Computed values

Q: What does r2SCAN+D3(BJ) give for Sb incorporated on the Ti sublattice in NiAs-type TiSe (1 out of 18) (remark: doubtful: it includes the strain energy of another functional's geometry)?
A: The energy of substitution is 4.36 eV.

Task: estimate the hybrid DFT (HSE06) result for B incorporated on the O sublattice (6-fold site) in BaNb4O6 (space group P4/mmm) (1 out of 24).
Answer: energy of substitution 6.92 eV

Task: estimate the PET-OMat-S+D3(BJ) (machine-learned potential) result for Pb incorporated on the In sublattice (next to 3 As and 1 Sb) in In2Al6AsSb7 (space group P3m1) (1 out of 6).
Answer: energy of substitution 0.98 eV

Q: What does hybrid DFT (HSE06) give for Zr incorporated on the Sb sublattice in famatinite-type Cu3SbSe4 (1 out of 4)?
A: The energy of substitution is -2.66 eV.

Q: What does hybrid DFT (HSE06) give for Cd incorporated on the Ga sublattice in ZnGa2SiAs4 (space group I-42m) (1 out of 10) (remark: doubtful: it includes the strain energy of another functional's geometry)?
A: The energy of substitution is 1.60 eV.

Q: What does DFT (PBEsol) give for In substituting for Pt in B20 PtAl (space group P213) (1 in 16)?
A: The energy of substitution is 2.82 eV.

Q: What does BEEF-vdW give for Pt substituting for Rh in MnRh2S4 (space group I41/amd) (1 in 8)?
A: The energy of substitution is 0.92 eV.

Q: What does DFT (PBEsol) give for Na incorporated on the Cs sublattice in CsK2Au3Sb2 (space group R-3m) (1 out of 4)?
A: The energy of substitution is 0.73 eV.

Task: estimate the mBEEF result for Al incorporated on the Si sublattice in Ba2SiS4 (space group P2_1/m) (1 out of 4) (remark: doubtful: it includes the strain energy of another functional's geometry).
Answer: energy of substitution 0.79 eV

Task: estimate the DFT (PBEsol) result for Hg incorporated on the Ga sublattice (site 1 of 2) in monoclinic Ga2S3 (1 out of 16).
Answer: energy of substitution 2.21 eV

Task: estimate the DFT (r2SCAN) result for Ag incorporated on the In sublattice (site 1 of 2) in Ti2In5 (space group P4/mbm) (1 out of 20).
Answer: energy of substitution 0.61 eV

Q: What does r2SCAN+D3(BJ) give for vanadium incorporated on the Ag sublattice in Ag2CdGeS4 (space group Pmn2_1) (1 out of 8) (remark: doubtful: it includes the strain energy of another functional's geometry)?
A: The energy of substitution is 0.19 eV.

Task: estimate the DFT (r2SCAN) result for Fe incorporated on the Rh sublattice in Ca2RhNiGe2 (space group P-4m2) (1 out of 4).
Answer: energy of substitution 0.92 eV

Task: estimate the DFT (LDA) result for Mg incorporated on the Sn sublattice in Ti4C2GeSn (space group P-6m2) (1 out of 4) (remark: doubtful: it includes the strain energy of another functional's geometry).
Answer: energy of substitution 0.50 eV

Q: What does DFT (r2SCAN) give for Fe incorporated on the Mn sublattice in Na2MnSnO4 (space group P2/m) (1 out of 4)?
A: The energy of substitution is 1.26 eV.

Task: estimate the DFT (PBEsol) result for Te incorporated on the Si sublattice in ringwoodite (Mg2SiO4) (1 out of 8).
Answer: energy of substitution 6.66 eV